Computed values

[an optimally tuned hybrid (PBE-based)] ScGaO3 (Pna2_1): tuned share of exact exchange at short range = 27.1 %, spread of the Wannier function that it's tuned on = 1.04 Å²
[an optimally tuned hybrid (PBE-based)] CuHgTeI (Pmma): tuned share of exact exchange at short range = 39.3 %, spread of the Wannier function that it's tuned on = 3.07 Å²
[an optimally tuned hybrid (PBE-based)] chalcopyrite CuInS2 (I-42d): tuned share of exact exchange at short range = 24.7 %, spread of the Wannier function that it's tuned on = 3.83 Å²
[an optimally tuned hybrid (PBE-based)] Pb3O4 (Pbam): tuned share of exact exchange at short range = 15.6 %, spread of the Wannier function that it's tuned on = 2.27 Å²
[an optimally tuned hybrid (PBE-based)] AgHg2AlSe4 (I-42m): tuned share of exact exchange at short range = 30.9 %, spread of the Wannier function that it's tuned on = 3.77 Å²
[an optimally tuned hybrid (PBE-based)] chalcopyrite AgAlTe2: tuned share of exact exchange at short range = 34.8 %, spread of the Wannier function that it's tuned on = 3.12 Å²
[an optimally tuned hybrid (PBE-based)] Cd3Zr2O7 (Cmc2_1): tuned share of exact exchange at short range = 22.9 %, spread of the Wannier function that it's tuned on = 1.69 Å²
[an optimally tuned hybrid (PBE-based)] chalcopyrite AgGaTe2: tuned share of exact exchange at short range = 30.3 %, spread of the Wannier function that it's tuned on = 3.18 Å²
[an optimally tuned hybrid (PBE-based)] La2SeS2 (P-3m1): tuned share of exact exchange at short range = 33.7 %, spread of the Wannier function that it's tuned on = 2.82 Å²
[an optimally tuned hybrid (PBE-based)] AgMgGaSe3 (Cc): tuned share of exact exchange at short range = 34.7 %, spread of the Wannier function that it's tuned on = 2.39 Å²
[an optimally tuned hybrid (PBE-based)] Bi2TiO5 (Cmc2_1): tuned share of exact exchange at short range = 21.3 %, spread of the Wannier function that it's tuned on = 1.09 Å²
[an optimally tuned hybrid (PBE-based)] stannite Cu2ZnSnS4: tuned share of exact exchange at short range = 25.8 %, spread of the Wannier function that it's tuned on = 0.82 Å²
[an optimally tuned hybrid (PBE-based)] As4O5Cl2 (P2_1/c): tuned share of exact exchange at short range = 41.8 %, spread of the Wannier function that it's tuned on = 1.39 Å²
[an optimally tuned hybrid (PBE-based)] CuScSe2 (C2/m): tuned share of exact exchange at short range = 31.6 %, spread of the Wannier function that it's tuned on = 2.52 Å²
[an optimally tuned hybrid (PBE-based)] AgGaTeSe (I212121): tuned share of exact exchange at short range = 31.1 %, spread of the Wannier function that it's tuned on = 3.10 Å²
[an optimally tuned hybrid (PBE-based)] HfNF (P2_1/c): tuned share of exact exchange at short range = 20.0 %, spread of the Wannier function that it's tuned on = 1.80 Å²
[an optimally tuned hybrid (PBE-based)] chalcopyrite CuAlTe2: tuned share of exact exchange at short range = 25.8 %, spread of the Wannier function that it's tuned on = 5.46 Å²
[an optimally tuned hybrid (PBE-based)] CaBi2Se4 (R-3m): tuned share of exact exchange at short range = 28.7 %, spread of the Wannier function that it's tuned on = 3.34 Å²
[an optimally tuned hybrid (PBE-based)] PbSb2O6-type SrSb2O6 (P-31m): tuned share of exact exchange at short range = 26.4 %, spread of the Wannier function that it's tuned on = 0.91 Å²
[an optimally tuned hybrid (PBE-based)] AgCdInSe3 (C222_1): tuned share of exact exchange at short range = 31.1 %, spread of the Wannier function that it's tuned on = 2.43 Å²
[an optimally tuned hybrid (PBE-based)] GaP: tuned share of exact exchange at short range = 22.6 %, spread of the Wannier function that it's tuned on = 3.54 Å²
[an optimally tuned hybrid (PBE-based)] Sn(OH)Cl (P-1): tuned share of exact exchange at short range = 37.1 %, spread of the Wannier function that it's tuned on = 1.75 Å²
[an optimally tuned hybrid (PBE-based)] LaSiBO5 stillwellite (P3_1): tuned share of exact exchange at short range = 32.8 %, spread of the Wannier function that it's tuned on = 0.99 Å²
[an optimally tuned hybrid (PBE-based)] Cu2BeSnSe4 (I-4): tuned share of exact exchange at short range = 25.2 %, spread of the Wannier function that it's tuned on = 4.02 Å²
[an optimally tuned hybrid (PBE-based)] SrAl(BO3)F2 (P-62c): tuned share of exact exchange at short range = 37.0 %, spread of the Wannier function that it's tuned on = 0.93 Å²
[an optimally tuned hybrid (PBE-based)] chalcopyrite AgGaSe2: tuned share of exact exchange at short range = 30.9 %, spread of the Wannier function that it's tuned on = 2.47 Å²
[an optimally tuned hybrid (PBE-based)] Rb2Mg2Te3 (C2/c): tuned share of exact exchange at short range = 47.0 %, spread of the Wannier function that it's tuned on = 3.00 Å²
[an optimally tuned hybrid (PBE-based)] La3Cu3Sb4 (I-43d): tuned share of exact exchange at short range = 15.6 %, spread of the Wannier function that it's tuned on = 5.18 Å²
[an optimally tuned hybrid (PBE-based)] ordered MgGe0.5Si0.5N2 (Pmn2_1): tuned share of exact exchange at short range = 27.1 %, spread of the Wannier function that it's tuned on = 1.54 Å²
[an optimally tuned hybrid (PBE-based)] AgHg2AlS4 (I-42m): tuned share of exact exchange at short range = 28.1 %, spread of the Wannier function that it's tuned on = 2.03 Å²
[an optimally tuned hybrid (PBE-based)] chalcopyrite BeSnAs2 (I-42d): tuned share of exact exchange at short range = 24.1 %, spread of the Wannier function that it's tuned on = 8.23 Å²
[an optimally tuned hybrid (PBE-based)] CaZrGeO5 (P-1): tuned share of exact exchange at short range = 25.9 %, spread of the Wannier function that it's tuned on = 1.14 Å²